First-principles data

formula; method; result
surface-bound CH₃CHCH₂ on (101̄1)-oriented hexagonal MoSi₂ with silicon termination; rev-vdW-DF2; "ΔE_ZPE upon adsorption 0.06 eV; net charge of the adsorbed species by Bader analysis -1.13 e; work function shift on adsorption at 1 adsorbate per 1.07 nm² -0.54 eV; top harmonic vibrational frequency of the adsorbed species 2992 1/cm"
CH3CH(CH3)CH2CH(CH3)CH3 adsorbed on Ru(0001); rev-vdW-DF2; "ΔE_ZPE upon adsorption -0.08 eV; net charge of the adsorbed species by Bader analysis 0.00 e; work function shift on adsorption at 1 adsorbate per 1.02 nm² -0.82 eV; top harmonic vibrational frequency of the adsorbed species 3043 1/cm"